r2SCAN on r2SCAN+rVV10 geometries run on a free-standing (210) film of 8 cation layers cut from antipolar orthorhombic (Pbca) Hf0.5Zr0.5O2, indexed on a 10.0 × 5.2 × 5.1 Å cell, Hf and Zr in alternate planes, with 6 H2O taken up on each face per 73 Å² cell (remark: not checked against measurements; sensitive to the arrangement of H) finished: magnitude of the vacuum-level offset between the two faces = 0.16 eV